| formula | case | method | remark | Eb (positive if bound) vs. interstitial H 5.4 Å into amorphous HfO2, EF at mid-gap of amorphous In2O3 [eV] |
|---|---|---|---|---|
| O vacancy with added H near the amorphous HfO2/amorphous In2O3 interface | 5.4 Å deep in a-HfO2, measured from interface 1 | r2SCAN | one site in one model; a nearby site is lower; a lower state of another sort isn't counted; a lower structure may be missing; the passivant doesn't stay bonded at the defect; binding against interstitial H probably comes from the glass's unlike sites, not an attraction; includes a wider rearrangement of the stack; not checked against measurements | 1.35 |